compound	system	method	remark	result
free pair of neutral fluorine and magnesium atoms	lowest electronic state found, relative to the separate atoms	scalar-relativistic ωB97M-V	not checked against measurements	E$_{int}$ at R = 1.5 Å -3.283 eV
pristine Mo(110)	reaction MoCl5 → MoCl4* + Cl* at a full inhibitor layer of imidazole (bound by imidazole → C3H3N2* + ½ H2; 5.9 per nm²), less one molecule per cell,, 1.54 nm² cell	optB88-vdW//r2SCAN+rVV10	not checked against measurements	reaction energy to the adsorbed products, relative to the separated reactants -3.53 eV